DFT results

Within PBEsol (partly with r2SCAN force constants) + T-matrix and Boltzmann transport, F in an interstitial position in 4H-SiC (4H host, orientation-averaged, 1×10²⁰ defects per cm³ in charge state +1, scattering by free electrons and holes omitted) (remark: the same calculation in r2SCAN missed its lab check on dopants that give free carriers; the defect's scattering is probably a little low; rough, as an atom is too loosely held to be harmonic) is found to have a phononic thermal conductivity kph at 200 K of 393 W/m·K, a phononic thermal conductivity kph at 400 K of 167 W/m·K and a phononic thermal conductivity kph at 600 K of 110 W/m·K.
Ir at a substitutional site in Si (q = -1, defect density 1×10²⁰ cm⁻³, without phonon-carrier scattering) was studied in r2SCAN + T-matrix and Boltzmann transport (remark: this method missed its lab check on dopants that give free carriers; rough, as its electronic state depends on the k-points), where its phononic thermal conductivity kph at 200 K equals 46.1 W/m·K, its phononic thermal conductivity kph at 400 K equals 32.6 W/m·K and its phononic thermal conductivity kph at 600 K equals 25.6 W/m·K.